Simulation summary

crystal; space group; method; result
La7YTi8Sb8O48; P312; DFT-HSE06; "calculated band gap with SOC 4.73 eV; mass per unit volume 5.48 g/cm³; formation energy with respect to competing phases 5 meV atom⁻¹"
Zn2Sn3O8; P6_3mc; DFT-r2SCAN; "elastic shear modulus 54 GPa; modulus of elasticity 143 GPa"